r2SCAN run on BaBiTaO6 (space group P-6c2, #188) finished: net magnetization = 0.00 Bohr magnetons per atom
HSEsol run on Li5InTe4 (space group I-4, #82) finished: formation energy = -0.92 eV per atom
r²SCAN+rVV10 run on CrSI (space group Pmmn, #59) finished: mean atomic volume = 25.6 A^3/atom
PBE run on Sc3IrC4 (space group Immm) finished: mass per unit volume = 6.64 g/cm^3, decomposition energy (negative if stable) = -9 meV per atom, cohesive energy Ec = 6.90 eV per atom, density of states at the Fermi level = 0.34 per eV per atom
PBE run on Si2O3F2 (space group P321, #150) finished: mean atomic volume = 17.3 A^3/atom
r2SCAN run on NaHSe (space group P21/m) finished: net magnetization = 0.00 Bohr magnetons per atom
r2SCAN run on LaOsIrB2 (space group Fdd2, #43) finished: net magnetization = 0.00 Bohr magnetons per atom
r²SCAN+U run on NiCoF6 (space group P2/c, #13) finished: net magnetization = 0.00 Bohr magnetons per atom
HSE06 run on Na2CuBe3As3 (space group Imm2, #44) finished: calculated band gap Eg = 1.08 eV
HSE06 run on TlCu3Se2 (space group P-3m1) finished: calculated Eg (direct) = 1.73 eV
HSE06 run on Li5NS (space group P-6m2, #187) finished: calculated band gap Eg = 2.44 eV
r2SCAN run on copper iron selenide (space group R3m, #160) finished: mass per unit volume = 5.42 g/cm^3, cohesive energy Ec = 3.71 eV per atom [expt.: CuFeSe2 (eskebornite, Pm-3m): density 5.35 g/cm³ (directly measured)]